Computed values

At the rev-vdW-DF2 level, SiF2 on NH-terminated TiN(111), with 1 ML NH in the next-layer N sites (undissociated, 1.08 molecules/nm²) (remark: an idealized termination) shows a d_min(Si_ads-N_surf) of 1.72 Å.

At the vdW-DF2 level, SiCl4 adsorbed on bare tetragonal W2N(001), of the β-Mo2N type (coverage 0.68 per nm², intact) (remark: the surface is metastable, as it has a lower form; at best metastable, as a reacted form is lower in r2SCAN+rVV10; a bond of the surface opens) shows a d_min(Si_ads-N_surf) of 1.73 Å.

At the r2SCAN+rVV10 level, SiF4 adsorbate on NH2/NH-terminated β-Si3N4(0001) (6.0 NH2 nm⁻², 6.0 NH nm⁻²) (undissociated, 0.67 molecules/nm²) shows a d_min(Si_ads-N_surf) of 1.87 Å, a shortest N-H···F hydrogen bond length, from surface H to acceptor F of 2.13 Å and a largest change in d(Si–F) from the free to the adsorbed molecule of 0.104 Å.